- A-La2O3, F dopant on an O site complexed with an O vacancy, charge -2, spin 3/2, on the O site with 6 La at a mean 2.73 Å and the O site with 4 La at a mean 2.39 Å, about Cs symmetry, nucleus: F with 6 La at 2.64 to 2.96 Å and 1 O at 2.97 Å, part of the defect, 2.91 Å from the atom with the most spin: HSE06 (remark: the ground state is unsure; in a test radical the isotropic part was over 25% off the all-electron value) ¹⁹F hyperfine A-tensor eigenvalue with the smallest absolute value 22.0 MHz, principal value of A(¹⁹F) with the second-largest magnitude 25.0 MHz, largest-magnitude principal value of the ¹⁹F hyperfine tensor 34.0 MHz, core contribution to the ¹⁹F Fermi-contact hyperfine coupling -2.14 MHz
- monoclinic Ga2O3, F dopant on an O site complexed with a Li dopant on a Ga site, charge +1, spin 1, on the Ga site with 4 O at a mean 1.84 Å and the O site with 3 Ga at a mean 1.91 Å, about Cs symmetry, nucleus: F with 1 Li at 1.88 Å and 2 Ga at 2.04 Å, part of the defect, 3.02 Å from the atom with the most spin: HSE06 (remark: in a test radical the isotropic part was over 25% off the all-electron value) ¹⁹F hyperfine A-tensor eigenvalue with the smallest absolute value -2.75 MHz, principal value of A(¹⁹F) with the second-largest magnitude -5.57 MHz, largest-magnitude principal value of the ¹⁹F hyperfine tensor 6.29 MHz, core contribution to the ¹⁹F Fermi-contact hyperfine coupling -1.77 MHz
- hexagonal GeO2, F dopant on an O site complexed with a F dopant on an O site, charge -1, spin 1/2, about C1 symmetry, nucleus: F with 1 Ge at 1.73 Å, part of the defect, 2.58 Å from the atom with the most spin: HSE06 (remark: this charge is never the stable one; in a test radical the isotropic part was over 25% off the all-electron value) ¹⁹F hyperfine A-tensor eigenvalue with the smallest absolute value 320 MHz, principal value of A(¹⁹F) with the second-largest magnitude 321 MHz, largest-magnitude principal value of the ¹⁹F hyperfine tensor 412 MHz, core contribution to the ¹⁹F Fermi-contact hyperfine coupling -13.3 MHz
- zircon-type HfSiO4, F dopant on an O site complexed with a P dopant on a Si site, charge -1, spin 1/2, about C1 symmetry, nucleus: F with 2 Hf at 2.06 to 2.21 Å and 1 O at 2.36 Å, part of the defect, 2.65 Å from the atom with the most spin: HSE06 (remark: this charge is never the stable one; in a test radical the isotropic part was over 25% off the all-electron value) ¹⁹F hyperfine A-tensor eigenvalue with the smallest absolute value 166 MHz, principal value of A(¹⁹F) with the second-largest magnitude 167 MHz, largest-magnitude principal value of the ¹⁹F hyperfine tensor 222 MHz, core contribution to the ¹⁹F Fermi-contact hyperfine coupling -7.51 MHz
- ferroelectric orthorhombic HfO2, F dopant on an O site complexed with a Zr dopant on a Hf site, charge 0, spin 1/2, on the O site with 3 Hf at a mean 2.10 Å, about C1 symmetry, nucleus: F with 1 Zr at 2.21 Å, 2 Hf at 2.24 to 2.26 Å and 1 O at 2.45 Å, part of the defect, 2.21 Å from the atom with the most spin: HSE06 (remark: the electron may be partly the host's own; in a test radical the isotropic part was over 25% off the all-electron value) ¹⁹F hyperfine A-tensor eigenvalue with the smallest absolute value -12.0 MHz, principal value of A(¹⁹F) with the second-largest magnitude -13.3 MHz, largest-magnitude principal value of the ¹⁹F hyperfine tensor 13.7 MHz, core contribution to the ¹⁹F Fermi-contact hyperfine coupling -2.02 MHz